Q: What does CCSD(T)//ωB97X-D3(BJ) give for the gas-phase dissociative ionization e⁻ + ZnEt(nPr) → Zn(nPr) + C2H5⁺ + 2 e⁻ (remark: not checked against measurements)?
A: The thermochemical threshold energy at 0 K is 11.01 eV.

Task: estimate the r2SCAN-D4//ωB97X-D3(BJ) result for the gas-phase ion-pair formation e⁻ + AlMe(O2CH) → AlMe⁺ + O2CH⁻ + e⁻ (remark: not checked against measurements).
Answer: thermochemical threshold energy at 0 K 8.59 eV

Q: What does ωB97M-V//ωB97X-D3(BJ) give for the gas-phase dissociative ionization e⁻ + Ru(CO)4(PMe3) → Ru(CO)3(PMe3)⁺ + CO + 2 e⁻ (remark: not checked against measurements; far from the other functionals)?
A: The thermochemical threshold energy at 0 K is 7.69 eV.

Q: What does ωB97M-V//ωB97X-D3(BJ) give for the gas-phase dissociative electron attachment e⁻ + CrO2(OH)2 → CrO2(OH) + OH⁻ (remark: not checked against measurements; unsure, as CCSD(T) disagrees; the double hybrid and the other functionals disagree)?
A: The thermochemical threshold energy at 0 K is 1.48 eV.

Q: What does B2GP-PLYP-D3(BJ)//ωB97X-D3(BJ) give for dissociative electron ionisation of an isolated SiHF molecule giving neutral SiH, F⁺ and 2 outgoing electrons (remark: not checked against measurements)?
A: The thermochemical threshold energy at 0 K is 23.47 eV.

Task: estimate the B2GP-PLYP-D3(BJ)//ωB97X-D3(BJ) result for the gas-phase dissociative electron attachment e⁻ + AlCl(OMe) → AlCl + OCH3⁻ (remark: not checked against measurements).
Answer: thermochemical threshold energy at 0 K 1.37 eV

Q: What does ωB97M-V//ωB97X-D3(BJ) give for the gas-phase dissociative electron attachment e⁻ + GeMe2I2 → GeMeI2⁻ + CH3 (remark: not checked against measurements)?
A: The thermochemical threshold energy at 0 K is 0.07 eV.

Task: estimate the B2GP-PLYP-D3(BJ)//ωB97X-D3(BJ) result for the gas-phase dissociative ionization e⁻ + LaH(OMe)2 → LaH(OMe)⁺ + OCH3 + 2 e⁻ (remark: not checked against measurements).
Answer: thermochemical threshold energy at 0 K 9.94 eV

Task: estimate the B2GP-PLYP-D3(BJ)//ωB97X-D3(BJ) result for the gas-phase dissociative electron attachment e⁻ + C5F12 → n-C4F9⁻ + CF3 (parent molecule: perfluoropentane) (remark: not checked against measurements).
Answer: thermochemical threshold energy at 0 K 1.72 eV

Q: What does r2SCAN-D4//ωB97X-D3(BJ) give for the gas-phase dissociative ionization e⁻ + GaH2Me → GaH2 + CH3⁺ + 2 e⁻ (remark: not checked against measurements)?
A: The thermochemical threshold energy at 0 K is 13.13 eV.

Q: What does r2SCAN-D4//ωB97X-D3(BJ) give for dissociative electron ionisation of an isolated ZrH3(SH) molecule giving neutral ZrH2(SH), H⁺ and 2 outgoing electrons (remark: not checked against measurements)?
A: The thermochemical threshold energy at 0 K is 16.56 eV.

Q: What does r2SCAN-D4//ωB97X-D3(BJ) give for the gas-phase dissociative electron attachment e⁻ + ZnCl(hmds) → ZnCl + hmds⁻ (hmds: bis(trimethylsilyl)amido) (remark: not checked against measurements)?
A: The thermochemical threshold energy at 0 K is 1.30 eV.

Task: estimate the CCSD(T)//ωB97X-D3(BJ) result for the gas-phase dissociative electron attachment e⁻ + Me2O → OCH3⁻ + CH3 (parent molecule: dimethyl ether) (remark: not checked against measurements).
Answer: thermochemical threshold energy at 0 K 1.98 eV

Q: What does B2GP-PLYP-D3(BJ)//ωB97X-D3(BJ) give for the gas-phase dissociative electron attachment e⁻ + InCl2(NEt2) → InCl(NEt2)⁻ + Cl (remark: not checked against measurements)?
A: The thermochemical threshold energy at 0 K is 1.15 eV.

Q: What does CCSD(T)//ωB97X-D3(BJ) give for the gas-phase ion-pair formation e⁻ + Al(SiCl3)Cl2 → Al(SiCl3)Cl⁺ + Cl⁻ + e⁻ (remark: not checked against measurements)?
A: The thermochemical threshold energy at 0 K is 8.61 eV.

Q: What does ωB97M-V//ωB97X-D3(BJ) give for the gas-phase ion-pair formation e⁻ + In(Me-amd) → In⁺ + Me-amd⁻ + e⁻ (Me-amd: N,N'-dimethylacetamidinato) (remark: not checked against measurements)?
A: The thermochemical threshold energy at 0 K is 7.29 eV.

Task: estimate the PBE0-D3(BJ)//ωB97X-D3(BJ) result for the gas-phase dissociative electron attachment e⁻ + Mo(CO)5(CNMe) → Mo(CO)4(CNMe)⁻ + CO (CNMe: methyl isocyanide) (remark: not checked against measurements).
Answer: thermochemical threshold energy at 0 K 0.23 eV

Task: estimate the B2GP-PLYP-D3(BJ)//ωB97X-D3(BJ) result for the gas-phase dissociative electron attachment e⁻ + Co(EtCp)2 → Co(EtCp)⁻ + EtCp (remark: not checked against measurements).
Answer: thermochemical threshold energy at 0 K 3.05 eV

Task: estimate the PBE0-D3(BJ)//ωB97X-D3(BJ) result for dissociative electron ionisation of an isolated GeCl3Br molecule giving neutral GeCl2Br, Cl⁺ and 2 outgoing electrons (remark: not checked against measurements).
Answer: thermochemical threshold energy at 0 K 16.64 eV

Task: estimate the ωB97M-V//ωB97X-D3(BJ) result for dissociative electron ionisation of an isolated VO2F molecule giving neutral VOF, O⁺ and 2 outgoing electrons (remark: not checked against measurements; unsure, as CCSD(T) disagrees).
Answer: thermochemical threshold energy at 0 K 18.88 eV

Q: What does r2SCAN-D4//ωB97X-D3(BJ) give for the ion-pair process e⁻ + Fe(C2H4)(CO)4 → [Fe(CO)4]⁻ + [C2H4]⁺ + e⁻ (gas phase) (remark: not checked against measurements; the double hybrid and the other functionals disagree)?
A: The thermochemical threshold energy at 0 K is 8.96 eV.

Q: What does ωB97M-V//ωB97X-D3(BJ) give for the gas-phase dissociative electron attachment e⁻ + InMe2(iBu) → InMe(iBu)⁻ + CH3 (remark: not checked against measurements)?
A: The thermochemical threshold energy at 0 K is 1.45 eV.

Q: What does B2GP-PLYP-D3(BJ)//ωB97X-D3(BJ) give for electron-impact cracking of SbH2Br gas to SbH2⁺ + Br + 2e⁻ (remark: not checked against measurements)?
A: The thermochemical threshold energy at 0 K is 11.28 eV.

Q: What does r2SCAN-D4//ωB97X-D3(BJ) give for the reaction GeH(OH)(g) + e⁻ → Ge(OH)(g) + H⁻(g) (remark: not checked against measurements)?
A: The thermochemical threshold energy at 0 K is 2.12 eV.